At the the RPA on the volume (on r2SCAN's orbitals) level, Au₃AgCs₄ [Im3̄m, No. 229] shows an equilibrium volume V_0 within the random phase approximation (RPA) of 39.04 Å3/atom.
At the r2SCAN+U level, NiZnO₂ [Fd3̄m, No. 227] shows a net spin moment of 0.00 μB/atom.
At the r2SCAN+rVV10 level, MoNbGaO₇ [P3m1, No. 156] shows an average volume per atom of 14.7 Å3/atom.
At the r²SCAN level, V₆SiB [Pmc2₁, No. 26] shows a bulk elastic modulus of 206 GPa.
At the r2SCAN+rVV10 level, PtSnO4(CO2) [P21] shows a ΔH_f of -1.26 eV per atom.
According to r²SCAN, ZnPd₅CoS₂ [I4̄m2, No. 119] has a calculated density of 8.70 g/cm³, an energy relative to competing phases of 70 meV atom⁻¹, a cohesive energy of 3.95 eV per atom and a DOS at the Fermi level of 0.56 per eV per atom.
In experiments on CoSi (P213), the formation enthalpy is -100.42 kJ/mol. At the r²SCAN level, B20 CoSi [P2₁3, No. 198] shows a ΔH_f of -0.48 eV per atom.
At the r²SCAN level, Ti2AuGa [Cmcm] (remark: the magnetic order is undecided) shows a maximum local magnetic moment of 0.89 Bohr magnetons, a magnetization of 0.00 T, a Fermi-level spin polarization magnitude of 0.00 % and an energetic preference for ferromagnetism over the lowest-lying alternative ordering of -3 meV per magnetic atom.
According to r²SCAN, Al₄W₂Si [C2/m, No. 12] has a shear modulus of elasticity of 125 GPa and an elastic modulus of 301 GPa.
According to HSE06, Li5Cd4Al2VS12 [Pm] has a theoretical energy band gap of 1.99 eV.
At the r²SCAN level, Co₁₂Ca₂P₇ [P6̄, No. 174] shows a net spin moment of 0.36 μB/atom.
At the r²SCAN level, Ti₂NiLa₄N₇ [Immm, No. 71] shows a calculated density of 6.53 g/cm³, an energy relative to competing phases of 36 meV atom⁻¹, a cohesive energy of 6.02 eV per atom and a DOS at the Fermi level of 0.17 per eV per atom.
At the r²SCAN level, a Mg₁₉P₂N₁₀Te(101̄0) slab [P6₃/mmc, No. 194] shows an ionisation energy of 4.43 eV.
According to r²SCAN, Re₃WC₄ [P6̄m2, No. 187] has a calculated density of 16.29 g/cm³, a cohesive energy of 7.55 eV per atom and a DOS at the Fermi level of 0.371 per eV per atom.
According to r²SCAN, VMgSiO₄ [P4₁22, No. 91] has a calculated density of 4.12 g/cm³, an energy relative to competing phases of 31 meV atom⁻¹ and a cohesive energy of 6.02 eV per atom.
According to r²SCAN, In₂MgSrO₅ [P6̄m2, No. 187] has an average volume per atom of 13.0 Å3/atom.